Simulation summary

## hexagonal GaN, interstitial Mo atom, charge +3, spin 3/2, about Cs symmetry, nucleus: Ga with 4 N at 1.91 to 2.02 Å, 2.81 Å from the atom with the most spin
PBEsol on HSE06 geometries results
remark: the isotropic part lacks core polarization
isotropic ⁶⁹Ga hyperfine coupling a: 16.0 MHz
axial ⁶⁹Ga hyperfine coupling b (A∥ = a + 2b): -0.52 MHz